Calculated properties

BaCa$_2$OP$_2$Sr (I4mm)
functional: PBEsol+D3
electron effective mass: 0.19 m_0

Cs2KYBr6 (Fm-3m), +2.4% biaxial strain in the (001) plane
functional: DFT-r2SCAN
remark: doubtful
electron effective mass: 1.43 m_0

As$_2$C$_2$F$_{12}$N$_2$Te$_4$ (P2$_1$/c), at 8 GPa
functional: HSE06+D3(BJ)
remark: doubtful: the cell isn't fully relaxed
electron effective mass: 0.75 m_0

C (C2/m), under uniaxial strain of -1% in the [100] direction
functional: SCC-DFTB (tight binding)
electron effective mass: 0.84 m_0
observed: unstrained C (diamond, Fd-3m): electron mass 0.386 m_e (single crystal, conductivity, time-resolved cyclotron resonance)

PbZnS2O8 (P-3), on the lattice of BaZnS2O8
functional: DFT-HSE06
electron effective mass: 0.86 m_0

orthorhombic OPb, under uniaxial strain of +1.6% in the [001] direction
functional: r2SCAN+D3(BJ)
electron effective mass: 0.34 m_0

O$_4$SiSn (P312), -1.5% (0001) biaxial strain
functional: DFT-PBEsol
electron effective mass: 0.54 m_0

C$_6$H$_8$Cl$_2$N$_2$Pt (P2/c)
functional: DFT-PBEsol
electron effective mass: 1.59 m_0

Cs3MnO4 (I-42m), on the lattice of Cs3ReO4
functional: DFT-r2SCAN
remark: doubtful
electron effective mass: 4.46 m_0

AgInTe$_3$Zn (Cm)
functional: DFT-r2SCAN
electron effective mass: 0.08 m_0

CoGaLuO$_4$ (Cm), at 12 GPa
functional: r2SCAN+rVV10
electron effective mass: 0.42 m_0

vacancy-ordered double perovskite Cs2PtCl6 (Fm-3m), +0.8% uniaxial strain along [110]
functional: vdW-DF3-opt1
remark: doubtful
electron effective mass: 0.72 m_0

CH$_4$N$_2$Se (Pmc2$_1$)
functional: PBEsol+D3(BJ)
electron effective mass: 1.91 m_0

Bi$_6$S$_4$Se$_2$Te$_3$ (Cm)
functional: r2SCAN+D3(BJ)
electron effective mass: 0.16 m_0

SeSnTe$_4$Zn$_4$ (Cm)
functional: DFT-r2SCAN
electron effective mass: 0.72 m_0

C22H8NiO6S12 (P21/c), at 3 GPa
functional: MGGAC
electron effective mass: 1.83 m_0

CdO$_6$Sc$_2$Sn (R3)
functional: DFT-PBEsol
electron effective mass: 0.40 m_0

GeO$_8$Ti$_2$Zr (Cm), at 10 GPa
functional: GLLB-SC
electron effective mass: 1.39 m_0

Na$_3$NbS$_2$Se$_2$ (Cmm2)
functional: DFT-PBEsol
electron effective mass: 2.27 m_0

Al$_3$GaSe$_6$ (Cm), +3% biaxial strain parallel to (001), zero out-of-plane strain
functional: DFT-r2SCAN
remark: doubtful
electron effective mass: 0.33 m_0

InGaAl3Sb5 (R3m), R3m order with 21% unlike pairs
functional: DFT-r2SCAN
electron effective mass: 0.07 m_0

scheelite SrWO4 (I41/a)
functional: DFT-PBEsol
electron effective mass: 2.92 m_0

At$_2$Ca (P-3m1), +3% biaxial strain parallel to (0001), zero out-of-plane strain
functional: DFT-PBEsol
electron effective mass: 0.22 m_0

C16H4F6P2Se2 (P-1), at 1.5 GPa
functional: DFT (LDA)
electron effective mass: 3.77 m_0

O$_6$SrV$_2$ (P-31m)
functional: DFT-r2SCAN
remark: doubtful
electron effective mass: 1.74 m_0

Mo$_2$S$_6$W, atomically thin sheet, biaxially strained in plane by +1.5%
functional: DFT-PBEsol
electron effective mass: 0.37 m_0

hexagonal GeO$_2$, under uniaxial strain of -0.75% in the [1-100] direction
functional: GLLB-SC
electron effective mass: 0.47 m_0

NiAs-type MgTe (P6$_3$/mmc), under uniaxial strain of +1% in the [11-20] direction
functional: DFT-PBEsol
electron effective mass: 0.28 m_0

F (C2/m)
functional: DFT (LDA)
electron effective mass: 1.76 m_0

Ag$_3$PS$_4$ (Pmn2$_1$), -3.6% [010] uniaxial strain, lateral dimensions fixed
functional: GLLB-SC
electron effective mass: 0.26 m_0

C$_5$FeS$_5$ (C2/c), at 6 GPa
functional: rMGGAC
electron effective mass: 3.25 m_0

C13H10N4O5 (C2), +3% biaxial strain in the (010) plane, other dimensions held
functional: r2SCAN+D3(BJ)
electron effective mass: 4.27 m_0